Calculated properties

Task: estimate the PBEsol on HSE06 geometries result for a magnesium-for-aluminum substitution complexed with a magnesium-for-aluminum substitution (MgAl–MgAl) in wurtzite AlN (charge 0, spin 1, about Cs symmetry, nucleus: Al with 4 N at 1.89 to 1.90 Å, 5.76 Å from the atom with the most spin) (remark: the isotropic part lacks core polarization).
Answer: isotropic ²⁷Al hyperfine coupling a 1.76 MHz and axial ²⁷Al hyperfine coupling b (A∥ = a + 2b) 0.19 MHz

Q: What does r2SCAN ΔSCF on r2SCAN+rVV10 geometries give for a C atom (bonded to 3 H and N; one of 8 alike) of intact adsorbed Ti(NMe2)4 on bare W(110) (coverage 0.88 per nm²) (remark: not checked against measurements; at best metastable, as a reacted form is lower)?
A: The initial-state part of the C 1s shift (relative to C bonded to 3 H and N in gaseous Ti(NMe2)4, a mean over 8 such atoms, after adding the adsorbate-free surface's work function) is 1.81 eV.

Q: What does r2SCAN-D4//ωB97X-D3(BJ) (ωB97X-V for some structures) give for the gas-phase insertion WF6 + GeH2 → W(GeH2F)F5 (remark: the same calculation in ωB97M-V missed its lab check on activation energies)?
A: The transition-state enthalpy at 298 K (relative to the separated reactants, singlet path, step 2 of 2) is -63.3 kJ/mol.

Task: estimate the RPBE ΔSCF on r2SCAN+rVV10 geometries result for a surface Rh atom (bonded to 9 Rh, and to Cl of the adsorbate; level with the adsorbate-free surface's top heavy atom; one of 4 alike) beside the adsorbed product of the step TaCl5 → TaCl4* + Cl* on bare Rh(111) surface (areal coverage of 1.01 per square nanometer) (remark: its lab check passed, but had no case like this; the product may have lower forms).
Answer: core-level Rh 3d5/2 binding energy (from the Fermi level, calibrated to one measured line) 306.88 eV and core-level Rh 3d5/2 binding-energy shift (relative to the substrate's own line) -0.34 eV

Q: What does ωB97M-V/SMD//B3LYP-D4 give for the Ge-Ge bond-breaking attack of HF2⁻(aq) on the GeH2(GeH3)-GeH3 cluster model of germanium (reactants plus 6 explicit H2O, etchant conc. 1 M, direct non-adduct route) (remark: this method missed its lab check; rough, as its top isn't a saddle; ωB97M-V's barriers for Ge and SiGe are far above those from measured etch rates)?
A: The gas-phase electronic part of the Gibbs energy barrier at 25 °C is 117.6 kJ/mol, the continuum solvation part of the Gibbs energy barrier at 25 °C is -13.9 kJ/mol, the zero-point part of the Gibbs energy barrier at 25 °C is -1.3 kJ/mol, the thermal enthalpy part of the Gibbs energy barrier at 25 °C is 2.7 kJ/mol and the entropic (-TΔS) part of the Gibbs energy barrier at 25 °C is 48.0 kJ/mol.

Q: What does DD-r2SCAN give for an aluminum-for-boron substitution (AlB) in h-BN (net magnetization 1 μB (q = -1), 0 μB (q = -2)) (remark: one charge is never the lowest (negative U); such barriers missed their lab check, and real ones can be far lower)?
A: The classical capture barrier from the configuration-coordinate curves (electron capture at charge -1) is 0.02 eV and the Marcus capture barrier (electron capture at charge -1) is 0.02 eV.

Q: What does DFT-HSE06 give for the nitrogen self-interstitial complexed with an iron-for-gallium substitution (N_i–Fe_Ga) in hexagonal GaN (net magnetization 4 μB (q = +2), 3 μB (q = +1)) (remark: may be a broken-symmetry spin state; such energies were too low in their lab check)?
A: The vertical emission energy if radiative (electron capture at charge +2) is 1.75 eV and the vertical photoionization energy (hole release from charge +2) is 1.46 eV.

Task: estimate the r2SCAN ΔSCF on HSE06 geometries result for an O atom (bonded to 1 O at 1.42 Å and 2 In at 2.20 to 2.22 Å; 3.6 Å from the defect's centre; 3.1 Å into the amorphous In2O3 from the interface) at an In vacancy with added 3 H (charge +6; 3.0 Å into the amorphous In2O3 from the interface) in a stack of amorphous HfO2 on amorphous In2O3 (remark: atoms' shifts narrowly missed their lab check; one small model of the interface; includes a wider rearrangement of the stack; an unsure alignment).
Answer: core-level O 1s binding-energy shift (relative to the same atom without the defect) 3.52 eV